First-principles data

According to DFT (r2SCAN), LaMgIr3Si (space group P-6m2) has a net magnetization of 0.00 Bohr magnetons per atom. At the r2SCAN+rVV10 level, LiBi2SbO6 (space group R3) shows a net magnetization of 0.00 Bohr magnetons per atom. According to r2SCAN+U, LiMn2ScO4 (space group Cmmm) has a net magnetization of 0.00 Bohr magnetons per atom. At the r2SCAN+U level, CoMnO2 (space group Fd-3m) shows a net magnetization of 0.00 Bohr magnetons per atom. According to r2SCAN+rVV10, PbF3 (space group R-3) has a net magnetization of 0.00 Bohr magnetons per atom. According to DFT (r2SCAN), LiOsO2F2 (space group I4_1md) has a net magnetization of 0.00 Bohr magnetons per atom. According to DFT (r2SCAN), MoFeP (space group Pnma) has a net magnetization of 0.00 Bohr magnetons per atom. At the r2SCAN+rVV10 level, HgSnMo2S4 (space group R-3m) shows a net magnetization of 0.00 Bohr magnetons per atom. According to r2SCAN+rVV10, rhombohedral PSN (space group R3m) has a net magnetization of 0.00 Bohr magnetons per atom. According to r2SCAN+U+rVV10, MnInI3 (space group P-6c2) has a net magnetization of 0.00 Bohr magnetons per atom. At the DFT (r2SCAN) level, hexagonal La(OH)3 (space group P63/m) shows a net magnetization of 0.00 Bohr magnetons per atom. According to DFT (r2SCAN), CsLiZrF6 (space group P312) has a net magnetization of 0.00 Bohr magnetons per atom. According to DFT (PBE), CsCaBr2Cl (space group Imma) has a net magnetization of 0.00 Bohr magnetons per atom. At the DFT (r2SCAN) level, lutetium trihydroxide (space group Cc) shows a net magnetization of 0.00 Bohr magnetons per atom. According to DFT (PBE), LiSrAs (space group P-62m) has a net magnetization of 0.00 Bohr magnetons per atom. According to DFT (PBE), KMn2F7 (space group P-1) has a net magnetization of 0.80 Bohr magnetons per atom. At the DFT (r2SCAN) level, BaRh2PbBi (space group I4mm) shows a net magnetization of 0.13 Bohr magnetons per atom. According to r2SCANh, beryllium silicon nitride (space group Pm) has a net magnetization of 0.00 Bohr magnetons per atom. According to r2SCAN+U, double perovskite Sr2CoNbO6 (space group Fm-3m) has a net magnetization of 0.00 Bohr magnetons per atom. According to DFT (r2SCAN), Fe3CoAs2 (space group P4mm) has a net magnetization of 0.00 Bohr magnetons per atom. At the DFT (r2SCAN) level, Li2CdSn (space group F-43m) shows a net magnetization of 0.00 Bohr magnetons per atom. At the r2SCAN+U level, Na2FeTeO6 (space group R3) shows a net magnetization of 0.20 Bohr magnetons per atom. According to DFT (r2SCAN), CaU2O6 (space group Immm) has a net magnetization of 0.00 Bohr magnetons per atom. At the DFT (r2SCAN) level, TiFeCo2 (space group Fm-3m) shows a net magnetization of 1.43 Bohr magnetons per atom. According to DFT (r2SCAN), Pd5PbTe2 (space group I4/mmm) has a net magnetization of 0.00 Bohr magnetons per atom. At the DFT (r2SCAN) level, NaCdIr2O6 (space group C2/m) shows a net magnetization of 0.30 Bohr magnetons per atom. According to DFT (PBE), LaPtSi (space group P6_3/mmc) has a net magnetization of 0.00 Bohr magnetons per atom. At the vdW-DF-cx level, LuAuOSe (space group Cmme) shows a net magnetization of 0.00 Bohr magnetons per atom. At the DFT (r2SCAN) level, Cu4NiS4 (space group I4/m) shows a net magnetization of 0.00 Bohr magnetons per atom. According to r2SCAN+U, Li3MnTaO5 (space group P-1) has a net magnetization of 0.00 Bohr magnetons per atom. At the DFT (r2SCAN) level, Li4PtO4 (space group C2/m) shows a net magnetization of 0.00 Bohr magnetons per atom. At the r2SCAN+U+rVV10 level, Rb2CuCoCl6 (space group P4/mmm) shows a net magnetization of 0.21 Bohr magnetons per atom.